olivine-type GaYCaO4 / r²SCAN / calculated direct band gap 4.31 eV
Sb3AsS6 in Pmc21 / HSE06+D3 / calculated direct band gap 1.39 eV / calculated Eg^SOC 1.35 eV / volumetric mass density 4.72 g cm⁻³ / decomposition energy (negative if stable) 17 meV/atom
Cr5O12 in Pbcn / r²SCAN+U / calculated direct band gap 1.89 eV
Al2SeS2 in I41md / r²SCAN+rVV10 / calculated direct band gap 3.41 eV
Cd3MgSe4 in I-42m / HSE / calculated direct band gap 1.99 eV / volumetric mass density 4.98 g cm⁻³ / decomposition energy (negative if stable) 3 meV/atom
cyclododecasulfur (sulfur) / HSE06+D3 / calculated direct band gap 3.30 eV / volumetric mass density 2.13 g cm⁻³ / decomposition energy (negative if stable) 12 meV/atom; vs experiment: density 2.02 g/cm³ (cyclododecasulfur (S12), orthorhombic, single crystal, X-ray)
AlInCu2Se2S2 in P1 / HSE / calculated direct band gap 1.77 eV
CaAgAs in Pnma / HSE / calculated direct band gap 0.33 eV
chromium(II,III) fluoride (Cr2F5) in C2/c / HSE / calculated direct band gap 2.58 eV
Ta2AlO6 in P42/mnm / r²SCAN0 / calculated direct band gap 2.61 eV / volumetric mass density 8.50 g cm⁻³ / decomposition energy (negative if stable) 30 meV/atom
TlMgPO4·6H2O in Pmn21 / r²SCAN+rVV10 / calculated direct band gap 5.11 eV
Hf5K4O12 in P-3m1 / HSE / calculated direct band gap 4.73 eV / calculated Eg^SOC 4.73 eV
InSc3S6 in R3 / HSE / calculated direct band gap 2.85 eV / calculated Eg^SOC 2.39 eV / volumetric mass density 3.43 g cm⁻³ / decomposition energy (negative if stable) 49 meV/atom
SrBa4O5 in R-3m / r²SCANh / calculated direct band gap 3.29 eV / calculated Eg^SOC 3.25 eV / volumetric mass density 5.86 g cm⁻³ / decomposition energy (negative if stable) 15 meV/atom
AlHg2CuS4 in I-4 / HSEsol / calculated direct band gap 1.38 eV / calculated Eg^SOC 1.37 eV / volumetric mass density 6.06 g cm⁻³ / decomposition energy (negative if stable) 5 meV/atom
Sr3Ga2O6 in I4/mmm / HSE / calculated direct band gap 3.57 eV